crystal & symmetry & functional & mean density of states in a window of roughly ±0.2 eV centred on E_F [states/eV per atom] \\
\hline
LaFe2Si2 & I4/mmm & BLYP & 0.697 \\